First-principles data

Formula; Space group; Theory; Result
hafnium cobalt nitride (Hf6Co2N); No. 14; r2SCAN meta-GGA; resistivity times mean free path along worst axis 44.1 ×10⁻¹⁶ Ω m²
strontium molybdenum manganese phosphide (SrMoMnP2); No. 119; r2SCAN meta-GGA; "resistivity times mean free path along worst axis 41.7 ×10⁻¹⁶ Ω m²; spin polarisation of current -32 %"
Ho3Cu4Si4; Immm; r2SCAN meta-GGA; resistivity times mean free path along worst axis 49.1 ×10⁻¹⁶ Ω m²
La5PdGa4; P4/mmm; r2SCAN meta-GGA; resistivity times mean free path along worst axis 112 ×10⁻¹⁶ Ω m²
NbCrPd6 intermetallic; No. 123; r2SCAN meta-GGA; resistivity times mean free path along worst axis 52.8 ×10⁻¹⁶ Ω m²
La2YMg9 intermetallic; No. 166; r2SCAN meta-GGA; resistivity times mean free path along worst axis 19.4 ×10⁻¹⁶ Ω m²
Zr5MnFe4 intermetallic; No. 123; r2SCAN meta-GGA; resistivity times mean free path along worst axis 32.8 ×10⁻¹⁶ Ω m²
Nb5AlAs2; I4/mcm; r2SCAN meta-GGA; resistivity times mean free path along worst axis 24.0 ×10⁻¹⁶ Ω m²